Computed values

| Formula | Symmetry | Case | Theory | Remark | Result |
|---|---|---|---|---|---|
| graphite(0001) surface | - | one impact of a neutral 80 eV Ar atom, incidence angle 0° from the normal, aiming point displaced 0.1 Å from the centre of the widest gap between the outermost atoms, closest approach of the incident line 1.32 Å to one topmost C and 1.36 Å to another, substrate temperature 0 K, at the moment of largest force on the projectile | r²SCAN+rVV10 on r²SCAN geometries | not checked against measurements; one trajectory, not a mean | potential energy relative to the slab at rest and the projectile at infinity 28.25 eV |
| InGaZnO4 | P2/m | Au on Ga's site, Ga and Zn ordered in rows, charge -1, spin 1/2, about Cs symmetry, nucleus: Ga with 5 O at 1.91 to 1.97 Å, 3.12 Å from the atom with the most spin | r²SCAN on HSE06 geometries | the isotropic part lacks core polarization; in a test radical the isotropic part was over 25% off the all-electron value | isotropic hyperfine parameter a(⁶⁹Ga) -26.0 MHz; axial hyperfine coupling constant b of ⁶⁹Ga (with A∥ = a + 2b) 0.62 MHz |
| pristine (10-10) surface of wurtzite ZnO | - | ordered monolayer of the phosphonic acid C12H24F3O3P (R-PO(OH)2 → RPO3H* + H*, R = 12,12,12-trifluorododecyl, H* on a surface anion), Γ = 2.39 molecules nm⁻², 2/cell | rev-vdW-DF2 | this kind of calculation missed its lab check; such tilts were far too large; protons moved, so the layer isn't quite the equation's product | tail tilt ⟨θ⟩ from the surface normal 63 ° |
| reaction MoH2(Cp)* → MoH(Cp)* + H* on Si-terminated Mo5Si3(110) | - | - | rev-vdW-DF2 | - | stretched Mo-H bond length in the TS geometry (bond breaking) 2.08 Å; imaginary frequency of the transition state (magnitude, rigid slab) 428 cm-1; net Bader charge of the adsorbate at the transition state -0.12 e; change in forward activation energy on including zero-point energy -0.05 eV |
| amorphous In-Ga-O with In:Ga = 1:1 | - | O atom (neighbours Ga at 1.89 Å (which has 5 O), Ga at 1.89 Å (4 O), In at 2.10 Å (5 O)), sample 6, generated by quenching, no defect introduced, smeared by 1 eV, energy axis anchored to the peak position measured for ZnO | LAK with a full core hole on r²SCAN geometries | such values missed their lab check; a learned potential made the glass | rising-edge energy at 0.25 Mb in the O K-edge absorption spectrum 531.85 eV; O K-edge XAS centroid (528–548 eV) 538.55 eV; X-ray absorption peak energy Ep (O K edge, 1st of 2 peaks) 534.5 eV; energy position of oxygen K-edge XANES peak 2 of 2 538.4 eV |
| α-cristobalite SiO2(101) with 4.9 single silanols per nm² | - | band of the antisymmetric Si-O stretch of O bonded to two Si (one mode per cell) at the reacting site after the step O-SiMe3* + SiH2Cl2 → O-SiH2Cl* + SiMe3Cl (earlier: SiMe3(NMe2) binds at O-H and loses NMe2 as HNMe2), 1.6 nm² cell | rev-vdW-DF2 | the product may have lower forms | mean length of the bonds involved in the stretch 1.626 Å |
| GaSe-like InS monolayer supported on a polar α-In2Se3-like Ga2Se3 monolayer | - | commensurate 1×1-on-1×1 stacking, mismatch taken up by the polar layer, P pointing into the GaSe-type InS placed on the fourfold-coordinated face | HSE06 on r²SCAN+rVV10 geometries | not checked against measurements | conduction band offset (GaSe-type InS's edge minus the polar layer's) -0.656 eV; conduction band edge of GaSe-type InS relative to the vacuum below the polar layer -5.509 eV |
| interstitial H in amorphous In-Ga oxide (In:Ga = 1:2) | - | 180-atom sample no. 7 | r2SCAN | a learned potential made the glass; not checked against measurements | ⟨E⟩ over all O sites minus E of the most stable configuration found, charge state +1 1.01 eV |
| B–O bond cleavage in the borosilicate glass cluster model [BF3-OSiH3]⁻ by OH⁻ in aqueous solution | - | microsolvated by 3 additional H2O, c(etchant) = 1 mol/L, direct path without an adduct | LC-ωPBE-D3(BJ)/SMD//B3LYP-D4 | this method missed its lab check; continuum solvation is poor at so high a charge | Gibbs free energy barrier at 25 °C (largest rise from the reactants or any preceding minimum) 210.3 kJ/mol; log10 of the per-bond transition state theory rate in s⁻¹ at 25 °C in 1 M etchant -24.1 |
| monoclinic ZrO2 | P21/c | defect pair of a substitutional Hf impurity at the Zr site and an O self-interstitial, charge +1, spin 1/2, about C1 symmetry, nucleus: O with 1 O at 1.37 Å, 2 Zr at 2.19 to 2.58 Å and 1 Hf at 2.81 Å, part of the defect and with the most spin | HSE06 | this charge is never the stable one; the sign means little, as η is near 1 | nuclear quadrupole coupling constant of ¹⁷O 14.6 MHz; asymmetry of the EFG tensor 0.93 |
| an O vacancy near the interface of Al2O3 on In-terminated InAs(001) | - | 0.4 Å into the amorphous Al2O3 from interface 1, the upper cation-terminated (001) face of InAs against Al2O3, total charge 0, reaction: the O vacancy + H2 → 2 H on its cations | r2SCAN | one path at one site in one model; the H2 is bound to the site; an end point may not be fully relaxed; may include a change elsewhere in the stack; not checked against measurements | barrier height for the reverse reaction 0.91 eV |
| initially clean Si(100)-p(2×2) with buckled dimers after adsorption of 13.5 N atoms per nm² | - | surface area of 1.18 nm² per cell | r²SCAN+rVV10 | a rebuilt layer, which a real surface needn't reach; from a provisional projection | mean nitrogen–silicon ICOHP for added nitrogen that is 3-fold coordinated by silicon and sits over 0.6 Å below at least one of those atoms -7.51 eV; bond order (ICOBI) averaged over the bonds from added N to its Si neighbours (3 bonded, one or more over 0.6 Å higher than the N) 0.80 |
| SiH3SiH2SiH2 on Ni-terminated δ-Ni2Si(100) (b < a < c setting) with 13.4 Si nm⁻² preadsorbed | - | in-plane cell area 1.05 nm² | optB88-vdW//rev-vdW-DF2 | the same calculation in rev-vdW-DF2 missed its lab check on clean surfaces; the surface itself rearranges; an adsorbate has partly split | coverage-induced change in adsorption energy from the clean surface (positive if weaker) 2.17 eV |
| C1 (CaF2-type) NiSi2 with W substituted on Ni sites at the Σ11 (113)[1-10] symmetric tilt grain boundary | - | A = 0.72 nm² per solute | RPBE | not checked against measurements | minimum segregation energy over all sites, relative to a substitutional site in bulk NiSi2 (negative if bound) -0.78 eV |
| H_i near the interfaces of HfO2 with a SiO2 interlayer on Si(001) | - | 4.8 Å into the amorphous HfO2 from interface 2, the first interface of SiO2 with HfO2, bonded to 1 O at charge +1, bonded to 3 Hf at charge -1, Fermi level at the VBM of Si, against H2 molecules | r2SCAN | one site in one model; not checked against measurements | defect formation energy in charge state +1 0.60 eV; defect formation energy in charge state -1 0.41 eV |
| α-Ga2O3 (R-3c) with Si on 1.56% of the Ga sites (6.5×10²⁰ cm⁻³) | - | periodic array of neutral dopants, at the undoped r2SCAN lattice, no spin-orbit coupling | LAK on r²SCAN geometries | the same calculation in HSE06 missed its lab check | Fermi level relative to the valence band maximum 4.664 eV; optical effective mass of the conduction electrons 0.378 mₑ; unscreened plasma energy ħω_p 1.54 eV |